Calculated properties

## SnMg4SiO8 in P3m1, +1.5% strain along the [0001] axis, no transverse cell relaxation
PBEsol results
lowest zone-center optical phonon frequency (negative if imaginary): 93.31 cm-1
mean high-frequency relative permittivity: 3.257
n∞ (orientational average): 1.805
double refraction (ne − no): 0.071

## SnMgN2 in P3m1
PBE results
remark: without LO-TO splitting
maximum zone-center phonon frequency (no LO-TO splitting): 639 cm-1

## In8P3As5 in Pm, +1% equibiaxial strain in (001)
GFN1-xTB (tight binding) results
strain energy: 1.557 meV atom⁻¹
average in-plane stress (tensile positive): 0.896 GPa

## NbTaAsP in Imm2
PBEsol results
remark: doubtful: it includes the strain energy of another functional's geometry
heat of formation: -0.8 eV per atom

## BiAgSbI in R3m
MACE-MPA-0+D3(BJ) (machine-learned potential) results
remark: without LO-TO splitting
maximum zone-center phonon frequency (no LO-TO splitting): 127 cm-1

## gamma-AlTi, at a pressure of 3 GPa
EAM (force field) results
remark: without LO-TO splitting
maximum zone-center phonon frequency (no LO-TO splitting): 432 cm-1

## 10H-ZnS in P63mc, +0.8% biaxial strain in the (0001) plane
PBE results
average electron effective mass: 0.17 m₀
measured: unstrained ZnS (phase not stated): electron mass 0.28 m_e (at Γ)

## SnTiCa2O6 in Pmm2
GW (G0W0 from PBE) results
calculated VBM–CBM gap: 4.3 eV